## K₂PrS₄Sb (P2/c, #13)
r2SCAN+rVV10 results
remark: 4f moments left out
net magnetization: 0.0 μB/atom

## ScV₄C₄H (100) (I4/m, #87)
r²SCAN results
surface energy per unit area: 2.0 J/m^2

## HfNb₃Ti₂ (100) (Cmmm, #65)
GGA-PBEsol results
surface energy per unit area: 2.0 J/m^2

## WC-type ruthenium monoboride
r2SCAN, for the best-conducting or the mean polarisation results
remark: above a zero of ε1 at 1.61 eV that is too damped to count
lowest plasmon energy for the electric field along the most conductive direction or averaged over directions: 13.57 eV